Calculated properties

Calculations on Pt1 Se8 Sn1 V2 (P3m1) ((0001)-plane biaxial strain: +1%) with rev-vdW-DF2 yield a lattice strain Δd/d_0 of the (0001) planes of -1.095 %. Calculations on titanium dioxide (P3₂21) ((0001)-plane biaxial strain: +0.8%) with PBEsol yield a lattice strain Δd/d_0 of the (0001) planes of -1.061 %. With PBE+D3(BJ), we obtain for Hf5 S6 Se4 (P3m1) ((0001)-plane biaxial strain: +2%) a lattice strain Δd/d_0 of the (0001) planes of -0.843 %. Calculations on As1 Ni2 P1 (P6̄m2) ((0001)-plane biaxial strain: +2%) with PBEsol yield a lattice strain Δd/d_0 of the (0001) planes of -1.730 %. Calculations on MgFeO3 (R-3) (-2% biaxial strain in the (0001) plane) with PBE yield a lattice strain Δd/d_0 of the (0001) planes of 1.603 %. With LDA, we obtain for As1 Ga1 In1 Sb1 (R3m) ((0001)-plane biaxial strain: -1%) a lattice strain Δd/d_0 of the (0001) planes of 0.638 %. Calculations on Hf1 Nb2 O10 Zr2 (R3̄m) ((0001)-plane biaxial strain: -2%) with PBE yield a lattice strain Δd/d_0 of the (0001) planes of 2.766 %. Calculations on Hf1 N2 W1 (P6̄) ((0001)-plane biaxial strain: +2.4%) with PBE yield a lattice strain Δd/d_0 of the (0001) planes of -1.115 %. With PBE, we obtain for As1 Li2 O6 Ta1 (R3) ((0001)-plane biaxial strain: +1.2%) a lattice strain Δd/d_0 of the (0001) planes of -0.754 %. Calculations on Mo3 S4 Se4 W1 (P3m1) ((0001)-plane biaxial strain: -2.4%) with PBE+D3(BJ) yield a lattice strain Δd/d_0 of the (0001) planes of 0.917 %. With r2SCAN, we obtain for C2 Hf1 Ti1 (R3̄m) ((0001)-plane biaxial strain: -2.25%) a lattice strain Δd/d_0 of the (0001) planes of 1.173 %. Calculations on Al1 Ga2 In1 O6 (R3) ((0001)-plane biaxial strain: -1%) with PBE yield a lattice strain Δd/d_0 of the (0001) planes of 0.721 %. With PBE+D3(BJ), we obtain for S3 Se3 Sn2 Ti1 (P3m1) ((0001)-plane biaxial strain: +0.8%) a lattice strain Δd/d_0 of the (0001) planes of -0.621 %. Calculations on Al1 As2 Ga1 (P3m1) ((0001)-plane biaxial strain: -2%) with PBEsol yield a lattice strain Δd/d_0 of the (0001) planes of 0.964 %. With PBE, we obtain for GeSi13 (R3m) (-2% biaxial strain in the (0001) plane) a lattice strain Δd/d_0 of the (0001) planes of 0.844 %. With PBE, we obtain for LiBaAs (P-6m2) (+1.2% biaxial strain in the (0001) plane) a lattice strain Δd/d_0 of the (0001) planes of -0.357 %. With PBEsol, we obtain for Co5 Ni4 Pd1 (P3m1) ((0001)-plane biaxial strain: -0.75%) a lattice strain Δd/d_0 of the (0001) planes of 0.486 %. Calculations on S7 Se1 Sn4 (P3m1) ((0001)-plane biaxial strain: +2.4%) with PBE+D3(BJ) yield a lattice strain Δd/d_0 of the (0001) planes of -2.460 %. With PBE+D3(BJ), we obtain for magnesium iodide (R3̄m) ((0001)-plane biaxial strain: -1.5%) a lattice strain Δd/d_0 of the (0001) planes of 0.791 %. With r2SCAN, we obtain for Ca1 Cu1 P1 (P6₃/mmc) ((0001)-plane biaxial strain: +1%) a lattice strain Δd/d_0 of the (0001) planes of -0.698 %. With PBE+D3(BJ), we obtain for 1T-titanium diselenide ((0001)-plane biaxial strain: +0.5%) a lattice strain Δd/d_0 of the (0001) planes of -0.256 %. With PBE+D3(BJ), we obtain for Mo1 Re1 S2 Se2 (P6̄m2) ((0001)-plane biaxial strain: -1.6%) a lattice strain Δd/d_0 of the (0001) planes of 1.029 %. With PBEsol, we obtain for Co1 Pd1 (R3̄m) ((0001)-plane biaxial strain: -0.75%) (remark: not the ground state) a lattice strain Δd/d_0 of the (0001) planes of 0.543 %. With PBEsol, we obtain for La1 O6 Y3 (R3) ((0001)-plane biaxial strain: -1.5%) a lattice strain Δd/d_0 of the (0001) planes of 1.772 %.